DFT results

bare W(110), surface W atom (bonded to H and 10 W; level with the adsorbate-free surface's top heavy atom; one of 2 alike) beside reacted SiH(NMe2)3 (split into C6H18N3Si (on W) and H (on W)), coverage 0.88 per nm²
functional: r²SCAN+rVV10
remark: other products may be lower
W-H bond distance: 2.09 Å
shortest W–W bond: 2.67 Å
W-W bond length (max): 3.17 Å